Calculated properties

compound & space group & system & functional & remark & result \\
\hline
tetragonal TaNi$_{6}$Cd & P4/mmm & -3% biaxial strain in the (001) plane & LAK & - & volume 12.7 A^3/atom \\
Hg2PbSiP4 & I-4 & - & r2SCAN & doubtful: the gap is so narrow that the bands may be inverted & harmonic mean of the directional hole effective masses 0.058 m₀ \\
orthorhombic HfCoGe & Pnma & +1% uniaxial strain along [010] & r2SCAN & - & a-axis lattice constant 6.432 Å; b 3.927 Å; cell length c 7.095 Å; crystallographic density D$_{x}$ 11.49 g/cc; nearest-neighbor distance averaged over all atoms 2.495 Å; distance from hafnium to the closest atom in its first coordination shell 2.721 Å \\
tetragonal Mn$_{2}$RuAuSb$_{2}$ & P$\bar{4}$m2 & +2% uniaxial strain along [110] & rMS-RPBEl & - & average DOS within approximately ±0.2 eV of the Fermi level 0.578 states/eV per atom; spin polarisation near the Fermi level 15.59 %; largest on-site spin moment 3.974 μB; elastic strain energy 1.533 meV/atom; uniaxial stress (tension positive) 1.079 GPa \\